crystal  space group  functional  result
Ir5RhTa6  Immm, #71  r²SCAN  plasma frequency 6.55 eV; rms Fermi velocity 6.19 ×10⁵ m/s; resistivity times mean free path 7.64 ×10⁻¹⁶ Ω m²; lowest plasma frequency 5.78 eV; highest plasma frequency 7.04 eV; resistivity times mean free path along best axis 6.62 ×10⁻¹⁶ Ω m²
Zr3Ni4As4  Pm  r²SCAN  plasma frequency 1.14 eV; rms Fermi velocity 2.14 ×10⁵ m/s; resistivity times mean free path 88.4 ×10⁻¹⁶ Ω m²; lowest plasma frequency 0.90 eV; highest plasma frequency 1.24 eV; resistivity times mean free path along best axis 72.1 ×10⁻¹⁶ Ω m²
Se2TeY3  P-3m1, #164  r²SCAN+rVV10  plasma frequency 4.52 eV; rms Fermi velocity 6.39 ×10⁵ m/s; resistivity times mean free path 16.3 ×10⁻¹⁶ Ω m²; lowest plasma frequency 4.32 eV; highest plasma frequency 4.62 eV; resistivity times mean free path along best axis 15.8 ×10⁻¹⁶ Ω m²
Ba2InSe5Te  Cmc21, #36  r²SCAN+rVV10  plasma frequency 1.76 eV; rms Fermi velocity 7.35 ×10⁵ m/s; resistivity times mean free path 117 ×10⁻¹⁶ Ω m²; lowest plasma frequency 0.05 eV; highest plasma frequency 3.04 eV; resistivity times mean free path along best axis 39.0 ×10⁻¹⁶ Ω m²
FeCo2Ge2  Pmma  r²SCAN  plasma frequency 4.21 eV; rms Fermi velocity 3.43 ×10⁵ m/s; resistivity times mean free path 11.2 ×10⁻¹⁶ Ω m²; lowest plasma frequency 2.92 eV; highest plasma frequency 5.54 eV; resistivity times mean free path along best axis 6.61 ×10⁻¹⁶ Ω m²
Cu2GaY3  P4/mmm, #123  r²SCAN  plasma frequency 3.71 eV; rms Fermi velocity 4.13 ×10⁵ m/s; resistivity times mean free path 16.0 ×10⁻¹⁶ Ω m²; lowest plasma frequency 3.34 eV; highest plasma frequency 3.88 eV; resistivity times mean free path along best axis 14.9 ×10⁻¹⁶ Ω m²
Ba2In3MgSn4  P-4m2, #115  r²SCAN  plasma frequency 4.49 eV; rms Fermi velocity 9.45 ×10⁵ m/s; resistivity times mean free path 25.2 ×10⁻¹⁶ Ω m²; lowest plasma frequency 0.97 eV; highest plasma frequency 5.45 eV; resistivity times mean free path along best axis 17.4 ×10⁻¹⁶ Ω m²
La2Rh3Al5  Ibam  r²SCAN  plasma frequency 2.34 eV; rms Fermi velocity 2.65 ×10⁵ m/s; resistivity times mean free path 26.0 ×10⁻¹⁶ Ω m²; lowest plasma frequency 1.97 eV; highest plasma frequency 2.55 eV; resistivity times mean free path along best axis 21.7 ×10⁻¹⁶ Ω m²
Hf2PdPt3  P4mm, #99  r²SCAN  plasma frequency 4.46 eV; rms Fermi velocity 4.83 ×10⁵ m/s; resistivity times mean free path 13.4 ×10⁻¹⁶ Ω m²; lowest plasma frequency 3.81 eV; highest plasma frequency 4.75 eV; resistivity times mean free path along best axis 12.4 ×10⁻¹⁶ Ω m²
Dy4Ge6Zn5  Cmc21, #36  r²SCAN  plasma frequency 1.34 eV; rms Fermi velocity 4.21 ×10⁵ m/s; resistivity times mean free path 124 ×10⁻¹⁶ Ω m²; lowest plasma frequency 1.01 eV; highest plasma frequency 1.54 eV; resistivity times mean free path along best axis 98.3 ×10⁻¹⁶ Ω m²
Sc3Hf2TiN6  C2/m  r²SCAN  plasma frequency 4.96 eV; rms Fermi velocity 6.14 ×10⁵ m/s; resistivity times mean free path 13.1 ×10⁻¹⁶ Ω m²; lowest plasma frequency 4.47 eV; highest plasma frequency 5.39 eV; resistivity times mean free path along best axis 11.9 ×10⁻¹⁶ Ω m²
Ca2Ga4Pd3Zn  P-4m2, #115  r²SCAN  plasma frequency 5.46 eV; rms Fermi velocity 6.79 ×10⁵ m/s; resistivity times mean free path 11.9 ×10⁻¹⁶ Ω m²; lowest plasma frequency 4.31 eV; highest plasma frequency 5.94 eV; resistivity times mean free path along best axis 9.79 ×10⁻¹⁶ Ω m²
Br9Cu2SnTl3  P-3m1, #164  r²SCAN+rVV10  plasma frequency 1.73 eV; rms Fermi velocity 3.89 ×10⁵ m/s; resistivity times mean free path 70.2 ×10⁻¹⁶ Ω m²; lowest plasma frequency 1.49 eV; highest plasma frequency 1.84 eV; resistivity times mean free path along best axis 64.9 ×10⁻¹⁶ Ω m²
HfOZr2  Pnna, #52  r²SCAN  plasma frequency 2.86 eV; rms Fermi velocity 3.68 ×10⁵ m/s; resistivity times mean free path 22.8 ×10⁻¹⁶ Ω m²; lowest plasma frequency 1.46 eV; highest plasma frequency 4.29 eV; resistivity times mean free path along best axis 10.6 ×10⁻¹⁶ Ω m²
Ba5Nb5O14  P2/m, #10  r²SCAN  plasma frequency 3.19 eV; rms Fermi velocity 4.57 ×10⁵ m/s; resistivity times mean free path 23.9 ×10⁻¹⁶ Ω m²; lowest plasma frequency 1.52 eV; highest plasma frequency 4.59 eV; resistivity times mean free path along best axis 12.7 ×10⁻¹⁶ Ω m²
AgAmFr2I6  Fm-3m, #225  r²SCAN+rVV10  plasma frequency 1.26 eV; rms Fermi velocity 2.20 ×10⁵ m/s; resistivity times mean free path 72.8 ×10⁻¹⁶ Ω m²; spin polarisation of current 100 %
In5La3  Cmcm, #63  r²SCAN  plasma frequency 2.23 eV; rms Fermi velocity 2.99 ×10⁵ m/s; resistivity times mean free path 32.1 ×10⁻¹⁶ Ω m²; lowest plasma frequency 1.96 eV; highest plasma frequency 2.44 eV; resistivity times mean free path along best axis 26.3 ×10⁻¹⁶ Ω m²
Sc3Mg3Pd2Pt  P-62m  r²SCAN  plasma frequency 3.33 eV; rms Fermi velocity 3.43 ×10⁵ m/s; resistivity times mean free path 16.7 ×10⁻¹⁶ Ω m²; lowest plasma frequency 2.57 eV; highest plasma frequency 4.48 eV; resistivity times mean free path along best axis 8.96 ×10⁻¹⁶ Ω m²
Pt6Cu5Sn  Cmmm  r²SCAN  plasma frequency 6.01 eV; rms Fermi velocity 7.26 ×10⁵ m/s; resistivity times mean free path 10.4 ×10⁻¹⁶ Ω m²; lowest plasma frequency 5.76 eV; highest plasma frequency 6.28 eV; resistivity times mean free path along best axis 10.1 ×10⁻¹⁶ Ω m²
Al12Mg16Sn  Cm, #8  r²SCAN  plasma frequency 3.81 eV; rms Fermi velocity 5.63 ×10⁵ m/s; resistivity times mean free path 21.4 ×10⁻¹⁶ Ω m²; lowest plasma frequency 3.71 eV; highest plasma frequency 3.91 eV; resistivity times mean free path along best axis 19.9 ×10⁻¹⁶ Ω m²
BNbNi  Cmcm, #63  r²SCAN  plasma frequency 3.32 eV; rms Fermi velocity 3.37 ×10⁵ m/s; resistivity times mean free path 16.4 ×10⁻¹⁶ Ω m²; lowest plasma frequency 2.32 eV; highest plasma frequency 3.85 eV; resistivity times mean free path along best axis 11.8 ×10⁻¹⁶ Ω m²
NP2Sc6  P21/c, #14  r²SCAN  plasma frequency 1.55 eV; rms Fermi velocity 1.60 ×10⁵ m/s; resistivity times mean free path 35.3 ×10⁻¹⁶ Ω m²; lowest plasma frequency 1.26 eV; highest plasma frequency 1.89 eV; resistivity times mean free path along best axis 25.6 ×10⁻¹⁶ Ω m²
Al4CuPt3Sr2  P-4m2, #115  r²SCAN  plasma frequency 4.66 eV; rms Fermi velocity 5.87 ×10⁵ m/s; resistivity times mean free path 13.7 ×10⁻¹⁶ Ω m²; lowest plasma frequency 3.47 eV; highest plasma frequency 5.16 eV; resistivity times mean free path along best axis 10.9 ×10⁻¹⁶ Ω m²
BaCuMnSe3  Cmcm, #63  r²SCAN  plasma frequency 1.64 eV; rms Fermi velocity 2.22 ×10⁵ m/s; resistivity times mean free path 43.2 ×10⁻¹⁶ Ω m²; lowest plasma frequency 1.38 eV; highest plasma frequency 1.92 eV; resistivity times mean free path along best axis 32.5 ×10⁻¹⁶ Ω m²